4H-silicon carbide, beryllium at the silicon position complexed with vanadium at the silicon position, 4H polytype, charge -2, spin 1/2, on the hexagonal site of Si and the quasi-cubic site of Si, about Cs symmetry, nucleus: V with 4 C at 1.85 to 2.09 Å, part of the defect and with the most spin by DD-PBE0 on HSE06 geometries (remark: transition-metal guests' couplings missed their lab check; the orbital term is left out, and may be large) -> ⁵¹V isotropic HFCC -81.6 MHz, ⁵¹V anisotropic hyperfine coupling constant b (A∥ = A_iso + 2b) -90.1 MHz